DFT-LDA gives Ge2BiGaTe5 [P3m1] a volume of 27 Å³ per atom. PW91 predicts that AsCd₂Cl [P3m1, no. 156] ((0001) in-plane biaxial strain of +1.2%) has a calculated band gap of 0.0 eV.